Calculated properties

| Formula | Space group | Case | Functional | Result | expt. |
|---|---|---|---|---|---|
| Zr<sub>3</sub>O | No. 182 | Cr-for-Zr substitution, 1 in 18 | r²SCAN | lattice constant a 5.641 Å; lattice constant c 5.182 Å; mean distance from the doped site to its 2 nearest neighbours 2.400 Å; change in volume per atom -0.984 % | - |
| Li<sub>4</sub>SeO<sub>5</sub> | No. 15 | Nb-for-Se substitution, 1 in 4 | r²SCAN | lattice constant a 8.762 Å; lattice constant b 5.772 Å; lattice constant c 7.845 Å; mean distance from the doped site to its 5 nearest neighbours 1.924 Å; change in volume per atom 2.622 % | - |
| Sr<sub>3</sub>LaTaAl<sub>3</sub>O<sub>12</sub> | No. 38 | - | r²SCAN | lattice constant a 3.884 Å; lattice constant b 10.85 Å; lattice constant c 10.89 Å | - |
| Ca<sub>2</sub>LaAlN | No. 123 | - | r²SCAN | lattice constant a 4.938 Å; lattice constant c 5.027 Å | - |
| LaCo<sub>2</sub>SiP | No. 107 | Se-for-P substitution, 1 in 5 | GGA-PBEsol | lattice constant a 3.947 Å; lattice constant c 9.869 Å; mean distance from the doped site to its 4 nearest neighbours 2.354 Å; change in volume per atom 1.236 % | - |
| Sn<sub>5</sub>Ge<sub>5</sub>Si<sub>2</sub> | No. 6 | C-for-Ge substitution (next to 2 Ge and 2 Sn), 1 in 10 | r²SCAN | lattice constant a 7.278 Å; lattice constant b 4.196 Å; lattice constant c 10.26 Å; mean distance from the doped site to its 4 nearest neighbours 2.271 Å; change in volume per atom -4.111 % | - |
| AlB2-type hafnium diboride | No. 191 | - | r²SCAN | lattice constant a 3.134 Å; lattice constant c 3.477 Å; density 11.23 g/cm³; mean distance to the nearest neighbour 2.043 Å; mean distance from B to its 3 nearest neighbours 1.809 Å | a = 3.141 Å (hexagonal), density 11.2 g/cm³ (AlB2 type, X-ray density) |
| TiNb<sub>6</sub>Ga | No. 38 | - | r²SCAN | lattice constant a 3.382 Å; lattice constant b 9.069 Å; lattice constant c 9.153 Å | - |
| Ca<sub>3</sub>Hf<sub>2</sub>TaN<sub>6</sub> | No. 12 | Zr-for-Hf substitution, 1 in 6 | r²SCAN | lattice constant a 14.53 Å; lattice constant b 3.240 Å; lattice constant c 6.710 Å; mean distance from the doped site to its 6 nearest neighbours 2.248 Å; change in volume per atom 0.249 % | - |
| RbKSe5 | Cm | - | r²SCAN | lattice constant a 10.81 Å; lattice constant b 8.453 Å; lattice constant c 5.184 Å | - |
| Rb2AsP2 | Fmmm | Se substituting for As, 1 in 6 | r²SCAN | lattice constant a 9.273 Å; lattice constant b 9.801 Å; lattice constant c 14.71 Å; mean distance from the doped site to its 2 nearest neighbours 2.386 Å; change in volume per atom 0.219 % | - |
| Hf2Zr4CN5 | Pmmm | S substituting for N (site 1 of 3), 1 in 20 | r²SCAN | lattice constant a 3.267 Å; lattice constant b 4.610 Å; lattice constant c 9.814 Å; mean distance from the doped site to its 6 nearest neighbours 2.481 Å; change in volume per atom 1.990 % | - |